compound	symmetry	system	theory	result
Ni$_{4}$SiGe$_{3}$	Pm, monoclinic	uniaxial [001] strain of +2%, laterally clamped	DFT-PBEsol	mean distance to the closest neighbouring atom 2.320 Å; shortest Si nearest-neighbour distance 2.269 Å; longest Si–X distance (X = first-shell neighbor) 2.453 Å
KSrNbTaO$_{6}$	F-43m, cubic	at the lattice parameters of KSrNbBiO$_{6}$	revTPSS	density of states within about 0.2 eV of the Fermi energy 0.205 states/eV per atom